Simulation summary

Formula & Symmetry & System & Method & Result \\
\hline
BaAg4Ga2 & Cmmm & - & DFT-r2SCAN & total magnetic moment per atom 0.0 μB per atom \\
Mo3Zn2N & P4132 & neutral N vacancy & DFT-r2SCAN & change in total cell magnetization due to one vacancy 0.00 μB \\